First-principles data

PBEsol run on TaNbCo3Ga (P-6m2) finished: D(E) averaged from about 0.4 eV below to about 0.4 eV above EF = 1.292 states/eV per atom
HSE06@PBE run on KMgAs (P4/nmm), (100) slab, 9.2 Å thick finished: IP = 3.92 eV
r2SCAN+rVV10 run on ZnHgTe2 (R3m), (11-20) slab, 4.5 Å thick finished: CBM depth below vacuum = 3.51 eV
PBE run on Ni2Cu3, (001) film, around 12 Å thick, {110} surface in the parent cubic setting, substitutional Rh on the outermost Cu sites finished: magnetic moment per atom = 0.22 μ_B/atom
PBEsol run on In2GaAlO6 (P-6m2), Al_In^× defect, 30-atom host supercell finished: average outward relaxation of the first-neighbor shell around the defect = -0.189 Å, maximum host-atom displacement Δr_max = 0.191 Å
PBEsol run on α-ZrSi (Pnma), (100) surface, 6.9 Å film finished: mean nearest-neighbor separation = 2.548 Å, distance between the top and bottom atomic planes of the slab = 5.364 Å, smallest interatomic separation = 2.425 Å
PBE+D3(BJ) run on WMoSSe3 (Cm), sheet, 2L finished: CBM depth below vacuum = 4.08 eV
vdW-DF run on TiMoCu2 (Pmn21), (010) slab, 9.6 Å thick finished: D(E) averaged from about 0.2 eV below to about 0.2 eV above EF = 0.911 states/eV per atom
PBE run on Zn4SSeTe2 (Pmm2) finished: speed of sound (shear waves, polycrystal) = 2.221 km/s, Debye temperature from elastic constants = 250.5 K
PBEsol run on TaNbC2 (P-6m2), (11-20) slab, 4.5 Å thick finished: work function = 3.98 eV
LDA run on platinum, (001) film, approximately 10 Å thick finished: D(E) averaged from about 0.2 eV below to about 0.2 eV above EF = 1.891 states/eV per atom
PBE run on rutile-type iridium(IV) oxide, P_O defect, substituted fraction x = 1/16 finished: D(E) averaged from about 0.4 eV below to about 0.4 eV above EF = 0.482 states/eV per atom
MACE-MPA-0 (machine-learned potential) run on Li2Ga2TaVS8 (C2/m) finished: V/N = 19.3 Å3/atom
PBEsol run on SnSi4C5 (R3m), neutral Li interstitial, 30-atom cell (remark: doubtful: the moment doesn't fit the electron count, so bands are partly filled on this k-mesh) finished: total spin magnetic moment of the cell = 0.539 μB, highest spin magnetic moment among all atomic sites = 0.018 μB
PBEsol run on NbMoAs4 (C2/m), (100) slab, 12.6 Å thick finished: work function = 4.76 eV
PBE run on CSi3 (R3m), V_Si^× defect (next to 3 C), in the silicon-rich limit, using a cell of 28 atoms (remark: doubtful: it includes the strain energy of another functional's geometry) finished: formation energy = -1.96 eV